DFT results

We ran HSE06 hybrid DFT on an O atom (bonded to 2 Si at 1.62 to 1.63 Å with an angle of 148°; 3.0 Å from the defect's centre; 1.1 Å into the amorphous SiO2 from the interface) at a Si dangling bond (backed by three Si, a model of the Pb1 centre) with added F (charge 0; 0.2 Å into the Si from the interface) in a stack of SiO₂/Si(001) stack (structure 3) (remark: one small model of the interface) and found that its intrinsic-atomic-orbital (IAO) charge of O (ground state) is -0.91 e.